Simulation summary

Q: What does PBE give for Li3Mg5 (space group P3m1) (on the lattice of Li3Ag5)?
A: The average nearest-neighbour interatomic distance is 2.818 Å and the Mg-site bond length averaged over the 12 nearest neighbours is 2.939 Å.

Task: estimate the PBEsol result for MgZnGe2O6 (space group No. 146) ((0001) biaxial strain, ε∥ = +4.5%, ε⊥ = 0).
Answer: average nearest-neighbour interatomic distance 1.963 Å, shortest Zn nearest-neighbour distance 2.029 Å and longest Zn bond length in the first coordination shell 2.029 Å

Task: estimate the PBEsol result for Ba2ZrTiO6 (space group No. 123) (+3% strain along the [110] axis, no transverse cell relaxation).
Answer: average nearest-neighbour interatomic distance 2.193 Å, shortest Ti nearest-neighbour distance 1.970 Å and longest Ti bond length in the first coordination shell 2.051 Å

Q: What does LDA give for La2GaScO6 (space group No. 123) (constrained to the La2GaAlO6 lattice)?
A: The average nearest-neighbour interatomic distance is 2.027 Å and the Sc-site bond length averaged over the 6 nearest neighbours is 1.916 Å.

Task: estimate the PBEsol result for Ga2PSb (space group P-4m2) (on the lattice of In2PSb).
Answer: average nearest-neighbour interatomic distance 2.646 Å and Ga-site bond length averaged over the 4 nearest neighbours 2.687 Å

Q: What does PBEsol give for ordered InP0.25Sb0.75 (space group No. 25) (+3.6% strain along the [001] axis, no transverse cell relaxation)?
A: The average nearest-neighbour interatomic distance is 2.721 Å, the shortest Sb nearest-neighbour distance is 2.823 Å and the longest Sb bond length in the first coordination shell is 2.878 Å.

Task: estimate the PBEsol result for PrCuAl3 (space group No. 107) (+1.5% [110]/[001] shear strain).
Answer: average nearest-neighbour interatomic distance 2.538 Å, shortest Pr nearest-neighbour distance 3.098 Å and longest Pr bond length in the first coordination shell 3.403 Å

Task: estimate the PBEsol result for Cs2S3 (space group Cmc21) (on the lattice of Cs2Se3).
Answer: average nearest-neighbour interatomic distance 2.619 Å and first-shell ⟨d⟩ at the S site 2.085 Å